Simulation summary

We ran DFT (LDA) on the P42/nmc tetragonal modification of ZrO₂ (epitaxially strained to the (101) plane of the polar phase at 0% biaxial strain, in its own lowest-energy orientation) (remark: not checked against measurements) and found that its direction-averaged optical permittivity is 5.59. We ran DFT (r2SCAN) on monoclinic (P21/c) ZrO2 with Y on 6.25% of the cation sites, Ti on 3.12% of the cation sites and compensating vacancies on 1.56% of the O sites (stress-free, one quasi-random Zr29Y2TiO63 cell) (remark: not checked against measurements) and found that its direction-averaged optical permittivity is 4.79. We ran DFT (r2SCAN) on the P42/nmc tetragonal modification of Hf₀.₅Zr₀.₅O₂ (in-plane lattice fixed to the polar phase's (111) plane at +1% biaxial strain, most stable orientation of this phase, one Hf₁₆Zr₁₆O₆₄ special quasirandom structure) (remark: not checked against measurements) and found that its direction-averaged optical permittivity is 4.89. When P21/c Hf₀.₅Zr₀.₅O₂ with 6.25% of the cations replaced by Sn (0 GPa, Hf₁₅Zr₁₅Sn₂O₆₄ quasirandom supercell, single configuration) is calculated with DFT (LDA) (remark: not checked against measurements), the direction-averaged optical permittivity is 5.13. When monoclinic (P21/c) ZrO2 with In on 6.25% of the cation sites and Nb on 6.25% of the cation sites (stress-free, one quasi-random Zr28In2Nb2O64 cell) is calculated with hybrid DFT (HSE06) (remark: not checked against measurements), the direction-averaged optical permittivity is 4.57. We ran DFT (PBEsol) on monoclinic (P21/c) ZrO2 with Ti on 12.5% of the cation sites (stress-free, one quasi-random Zr28Ti4O64 cell) (remark: not checked against measurements) and found that its direction-averaged optical permittivity is 5.55. When La-doped, O-deficient tetragonal Hf₀.₅Zr₀.₅O₂ (P42/nmc) with La on 12.5% of cation sites and compensating vacancies on 3.12% of O sites (in-plane lattice fixed to the polar phase's (111) plane at 0% biaxial strain, most stable orientation of this phase, one Hf₁₄Zr₁₄La₄O₆₂ special quasirandom structure) is calculated with DFT (LDA) (remark: not checked against measurements; the tetragonal cell is distorted, and is tetragonal only on average), the direction-averaged optical permittivity is 5.27. When monoclinic (P21/c) HfO2 with Te on 3.12% of the cation sites (stress-free, one quasi-random Hf31TeO64 cell) is calculated with DFT (r2SCAN) (remark: not checked against measurements), the direction-averaged optical permittivity is 4.61. When the ferroelectric orthorhombic phase of HfO₂ with 50% Zr on cation sites, the dopants filling neighbouring cation layers perpendicular to [100] one after another (σ = 0, Hf₁₆Zr₁₆O₆₄ supercell) is calculated with DFT (LDA) (remark: not checked against measurements), the direction-averaged optical permittivity is 5.33. When tetragonal (P42/nmc) ZrO2 with La on 12.5% of the cation sites, Ti on 6.25% of the cation sites and compensating vacancies on 3.12% of the O sites (stress-free, one quasi-random Zr26La4Ti2O62 cell) is calculated with DFT (LDA) (remark: not checked against measurements; the tetragonal cell is distorted, and is tetragonal only on average), the direction-averaged optical permittivity is 5.51. We ran r2SCAN+rVV10 on tetragonal P42/nmc HfO₂ with Ce substituting 12.5% of the cations (0 GPa, Hf₂₈Ce₄O₆₄ quasirandom supercell, single configuration) (remark: not checked against measurements; the tetragonal cell is distorted, and is tetragonal only on average) and found that its direction-averaged optical permittivity is 5.08. When Sr/W co-substituted Pca2₁ ZrO₂ (Sr on 3.12% of cation sites, W on 3.12% of cation sites) (0 GPa, Zr₃₀SrWO₆₄ quasirandom supercell, single configuration) is calculated with DFT (LDA) (remark: not checked against measurements), the direction-averaged optical permittivity is 5.54. When tetragonal (P42/nmc) Hf0.5Zr0.5O2 with Lu on 6.25% of the cation sites and compensating vacancies on 1.56% of the O sites (stress-free, one quasi-random Hf15Zr15Lu2O63 cell) is calculated with DFT (PBEsol) (remark: not checked against measurements), the direction-averaged optical permittivity is 5.32. When tetragonal (P42/nmc) Hf0.5Zr0.5O2 with uncompensated vacancies on 1.56% of the O sites (clamped to the polar phase's (001) plane at 0% biaxial strain, in its own lowest orientation, one quasi-random Hf16Zr16O63 cell) is calculated with DFT (r2SCAN) (remark: not checked against measurements), the direction-averaged optical permittivity is 5.06. When tetragonal (P42/nmc) ZrO2 with Ce on 6.25% of the cation sites (clamped to the polar phase's (111) plane at -3% biaxial strain, in its own lowest orientation, one quasi-random Zr30Ce2O64 cell) is calculated with DFT (LDA) (remark: not checked against measurements; the tetragonal cell is distorted, and is tetragonal only on average), the direction-averaged optical permittivity is 5.60. We ran DFT (PBEsol) on monoclinic (P21/c) Hf0.5Zr0.5O2 with Zn on 3.12% of the cation sites and compensating vacancies on 1.56% of the O sites (stress-free, one quasi-random Zr16Hf15ZnO63 cell) (remark: not checked against measurements) and found that its direction-averaged optical permittivity is 5.09. When tetragonal (P42/nmc) ZrO2 with Gd on 6.25% of the cation sites and compensating vacancies on 1.56% of the O sites (clamped to the polar phase's (001) plane at +2% biaxial strain, in its own lowest orientation, one quasi-random Zr30Gd2O63 cell) is calculated with DFT (r2SCAN) (remark: not checked against measurements; the tetragonal cell is distorted, and is tetragonal only on average), the direction-averaged optical permittivity is 4.82. We ran DFT (LDA) on monoclinic (P21/c) HfO2 with Mg on 6.25% of the cation sites and Ta on 12.5% of the cation sites (stress-free, one quasi-random Hf26Ta4Mg2O64 cell) (remark: not checked against measurements) and found that its direction-averaged optical permittivity is 5.04. We ran DFT (LDA) on tetragonal (P42/nmc) Hf0.5Zr0.5O2 with Si on 6.25% of the cation sites (clamped to the polar phase's (001) plane at +2% biaxial strain, in its own lowest orientation, one quasi-random Hf15Zr15Si2O64 cell) (remark: not checked against measurements; the tetragonal cell is distorted, and is tetragonal only on average) and found that its direction-averaged optical permittivity is 5.12. When P21/c ZrO₂ with 6.25% of the cations replaced by Ce (0 GPa, Zr₃₀Ce₂O₆₄ quasirandom supercell, single configuration) is calculated with DFT (LDA) (remark: not checked against measurements), the direction-averaged optical permittivity is 5.43. When tetragonal P42/nmc HfO₂ with Si substituting 6.25% of the cations (in-plane lattice fixed to the polar phase's (111) plane at +1% biaxial strain, most stable orientation of this phase, one Hf₃₀Si₂O₆₄ special quasirandom structure) is calculated with r2SCAN+rVV10 (remark: not checked against measurements; the tetragonal cell is distorted, and is tetragonal only on average), the direction-averaged optical permittivity is 4.62. We ran r2SCAN+rVV10 on tetragonal (P42/nmc) ZrO2 with V on 12.5% of the cation sites and N on 6.25% of the anion sites (stress-free, one quasi-random Zr28V4O60N4 cell) (remark: not checked against measurements; the tetragonal cell is distorted, and is tetragonal only on average) and found that its direction-averaged optical permittivity is 5.49. We ran DFT (PBEsol) on Al-doped, O-deficient tetragonal HfO₂ (P42/nmc) with Al on 6.25% of cation sites and compensating vacancies on 1.56% of O sites (in-plane lattice fixed to the polar phase's (001) plane at +2% biaxial strain, most stable orientation of this phase, one Hf₃₀Al₂O₆₃ special quasirandom structure) (remark: not checked against measurements; the tetragonal cell is distorted, and is tetragonal only on average) and found that its direction-averaged optical permittivity is 4.96. When polar orthorhombic (Pca21) ZrO2 with Gd on 12.5% of the cation sites and F on 6.25% of the anion sites (stress-free, one quasi-random Zr28Gd4O60F4 cell) is calculated with r2SCAN+rVV10 (remark: not checked against measurements), the direction-averaged optical permittivity is 4.82. When polar orthorhombic (Pca21) Hf0.5Zr0.5O2 with Sc on 6.25% of the cation sites and F on 3.12% of the anion sites (stress-free, one quasi-random Hf15Zr15Sc2O62F2 cell) is calculated with DFT (r2SCAN) (remark: not checked against measurements), the direction-averaged optical permittivity is 4.79. We ran hybrid DFT (HSE06) on charge-compensated Gd/Ce co-doped polar orthorhombic HfO₂ (Pca2_1) with Gd on 6.25% and Ce on 3.12% of cation sites and vacancies on 1.56% of O sites (0 GPa, Hf₂₉Gd₂CeO₆₃ quasirandom supercell, single configuration) (remark: not checked against measurements) and found that its direction-averaged optical permittivity is 4.41. When Sc-doped, O-deficient tetragonal ZrO₂ (P42/nmc) with Sc on 6.25% of cation sites and compensating vacancies on 1.56% of O sites (in-plane lattice fixed to the polar phase's (001) plane at 0% biaxial strain, most stable orientation of this phase, one Zr₃₀Sc₂O₆₃ special quasirandom structure) is calculated with DFT (r2SCAN) (remark: not checked against measurements), the direction-averaged optical permittivity is 5.01. When P21/c Hf₀.₅Zr₀.₅O₂ with 3.12% of the cations replaced by Ge (0 GPa, Zr₁₆Hf₁₅GeO₆₄ quasirandom supercell, single configuration) is calculated with r2SCAN+rVV10 (remark: not checked against measurements), the direction-averaged optical permittivity is 4.73. When Mg-doped m-ZrO₂ (P21/c), 3.12 cat% Mg, with 1.56% compensating O vacancies (0 GPa, Zr₃₁MgO₆₃ quasirandom supercell, single configuration) is calculated with r2SCAN+rVV10 (remark: not checked against measurements), the direction-averaged optical permittivity is 4.80. We ran DFT (PBEsol) on tetragonal (P42/nmc) ZrO2 with Ca on 3.12% of the cation sites and Mo on 3.12% of the cation sites (stress-free, one quasi-random Zr30CaMoO64 cell) (remark: not checked against measurements) and found that its direction-averaged optical permittivity is 5.59. We ran DFT (r2SCAN) on tetragonal (P42/nmc) Hf0.5Zr0.5O2 with N on 1.56% of the anion sites and F on 1.56% of the anion sites (0 GPa, Hf₁₆Zr₁₆O₆₂NF quasirandom supercell, single configuration) (remark: not checked against measurements; the tetragonal cell is distorted, and is tetragonal only on average) and found that its direction-averaged optical permittivity is 4.88. We ran DFT (r2SCAN) on tetragonal (P42/nmc) ZrO2 with uncompensated vacancies on 3.12% of the O sites (clamped to the polar phase's (001) plane at -2% biaxial strain, in its own lowest orientation, Zr32O62 cell) (remark: not checked against measurements) and found that its direction-averaged optical permittivity is 5.57.